Calculated properties

| Compound | Case | Method | Result |
|---|---|---|---|
| transition state in the aqueous cleavage of the Sc-O bond of Sc(OH)F(H2O)-OSc(OH)2(H2O) (a cluster model of Sc2O3) by acid hydrolysis with H3O⁺ | 3 further explicit waters, etchant at 1 mol/L, hydrolysis; at this point: Sc-O breaks | ωB97M-V/SMD//B3LYP-D4 | Sc-O Wiberg bond order (bond to the leaving group) 0.08; partial charge on the central Sc from IAO population analysis 1.47 e; leaving-oxygen IAO charge -0.86 e |
| Sc(OH)2(H2O)-OSc(OH)2(H2O) in an aqueous medium | before any attack on the bond shown by the dash, its lowest tautomer has a proton moved | ωB97M-V/SMD//B3LYP-D4 | Sc-O Wiberg bond order (bond to the leaving group) 0.47; partial charge on the central Sc from IAO population analysis 1.46 e; leaving-oxygen IAO charge -0.84 e; HOMO energy level (E_HOMO) -10.714 eV; orbital energy of the possibly diffuse LUMO 0.479 eV |
| TS2 for cleavage of the Sc–O bond of the Sc2O3 model cluster Sc(OH)F(H2O)-OSc(OH)2(H2O) by H3PO4 in water | 3 further explicit waters, etchant at 1 mol/L, a path on which the metal first binds the new group; at this point: H transfer | ωB97M-V/SMD//B3LYP-D4 | Sc-O Wiberg bond order (bond to the leaving group) 0.21; partial charge on the central Sc from IAO population analysis 1.39 e; leaving-oxygen IAO charge -0.78 e |
| the intermediate in the aqueous cleavage of the Sc-O bond of Sc(OH)2(H2O)-OSc(OH)2(H2O) (a cluster model of Sc2O3) by H3PO4 | 3 further explicit waters, etchant at 1 mol/L, a path on which the metal first binds the new group; at this point: with the bond whole and a new group other than water on the metal | ωB97M-V/SMD//B3LYP-D4 | Sc-O Wiberg bond order (bond to the leaving group) 0.42; partial charge on the central Sc from IAO population analysis 1.36 e; leaving-oxygen IAO charge -0.84 e |